With PBEsol, we obtain for ordered In0.75Ga0.25Te0.25Se0.25S0.5 (space group Pm, no. 6) (remark: doubtful: it relaxed to a cell whose proportions differ from the given one's by over 8%) a formation enthalpy of -0.43 eV atom⁻¹.